{"compound": "bare (0001) face of cobalt", "system": "HfCl4 adsorbed on a full inhibitor layer of acetic acid (bound by AcOH → C2H3O2* + ½ H2; 6.8 per nm²), less one molecule per cell,, surface cell area 1.47 nm², p = 10 Pa", "method": "transition-state theory on rev-vdW-DF2//r2SCAN+rVV10", "remark": "not checked against measurements; the inhibitors move aside, over an unknown barrier; with estimated vibrations", "log10(θ) at adsorption-desorption equilibrium for the intact molecule, 250 °C, reactions ignored": 0.0}
{"compound": "B1 MgO", "system": "Ti at the Mg position", "method": "HSE", "remark": "this method missed its lab check on levels", "PL band width W(300 K) for electron capture by the +2 state [eV]": 0.81}